non-crystalline In-Zn oxide of metal composition In:Zn = 1:3, O atom (bonded to 1 In and 3 Zn; 3.42 Å from the defect) at an O vacancy (charge +2; the missing O was bonded to 1 In and 3 Zn; nearest metals Zn at 1.7 Å, In at 2.0 Å, Zn at 2.6 Å, Zn at 3.1 Å and Zn at 3.2 Å) | HSE06 on r2SCAN geometries (remark: such values missed their lab check; a learned potential made the glass) | C_Q (e²qQ/h) of ¹⁷O: 2.48 MHz
In-Ga-Zn oxide (amorphous, 3:1:1 metal atomic ratio), O atom (bonded to 1 In and 3 Zn; 3.98 Å from the defect) at interstitial H (charge +1; as a hydroxyl; nearest metals In at 2.6 Å, Zn at 2.7 Å, In at 2.7 Å, Ga at 2.7 Å and In at 2.8 Å) | DFT (r2SCAN) (remark: such values missed their lab check; a learned potential made the glass; the sign means little, as η is near 1) | C_Q (e²qQ/h) of ¹⁷O: 3.08 MHz | electric-field-gradient (EFG) asymmetry η: 0.98